Calculated properties

Formula; Symmetry; System; Method; Remark; Defect formation energy [eV]
Pb4Sn2Se5Te; P3m1; neutral Pb vacancy (site 2 of 4), 36-atom cell, from the pure elements; HSE06; doubtful: it includes the strain energy of another functional's geometry; 1.9
LaPtGaN; P4/nmm; neutral Pt vacancy, 32-atom simulation cell, with respect to the elemental phases; HSE06; doubtful: it includes the strain energy of another functional's geometry; 2.6
Li₂AgBiCl₆; R3; neutral Cl vacancy (site 1 of 2), 30-atom simulation cell, with respect to the elemental phases; HSE06; -; 2.6
Ti₆MoCu; I4/mmm; neutral Cu vacancy, 32-atom simulation cell, with respect to the elemental phases; r2SCAN; -; 1.8
PtGeTe; Pca21; neutral Pt-on-Ge antisite, 24-atom cell, from the pure elements; AM05; doubtful: it includes the strain energy of another functional's geometry; 2.4
Ti₂Ir₂Au; P4/mbm; neutral antisite Au on the Ir sublattice, 30-atom simulation cell, with respect to the elemental phases; r2SCAN+D3(BJ)+SOC; doubtful: it includes the strain energy of another functional's geometry; 0.6
LaMn2Al2C; P4/mmm; neutral Al vacancy, 24-atom cell, from the pure elements; PET-OMat-S (machine-learned potential); -; 1.6
BaPt4In; F-43m; neutral In-on-Ba antisite, 24-atom cell, from the pure elements; r2SCAN; -; 2.0
Pt5S4Se6; P3m1; neutral Se-on-Pt antisite (site 2 of 5), 60-atom cell, from the pure elements; N12; doubtful: it includes the strain energy of another functional's geometry; 1.9
PdAu₂Zn₂; R3̄m; neutral Au vacancy, 35-atom simulation cell, with respect to the elemental phases; r2SCAN+SOC; doubtful: it includes the strain energy of another functional's geometry; 0.7
Ga4Al6P5Sb5; P1; neutral P vacancy (site 1 of 5), 40-atom cell, from the pure elements; PBEsol; -; 3.2
Mg₃CdZn₃O₇; Cm; neutral native O interstitial, 28-atom simulation cell, with respect to the elemental phases; r2SCAN; -; 1.4
CuGeF₆; P1̄; neutral F vacancy (site 2 of 3), 32-atom simulation cell, with respect to the elemental phases; r2SCAN; -; 3.8
Hf₃ZrO₈; Amm2; neutral O vacancy (site 4 of 6), 24-atom simulation cell, with respect to the elemental phases; MACE-MPA-0+D3(BJ) (machine-learned potential); -; 6.0
ScPdSn; P-62c; neutral Sc-on-Pd antisite (10-fold site), 36-atom cell, from the pure elements; AM05; doubtful: it includes the strain energy of another functional's geometry; 2.6
Pt₃Au₂Cu₄; C2/m; neutral Pt vacancy (next to 3 Au, 6 Cu and 3 Pt), 36-atom simulation cell, with respect to the elemental phases; HSE06; doubtful: it includes the strain energy of another functional's geometry; 1.0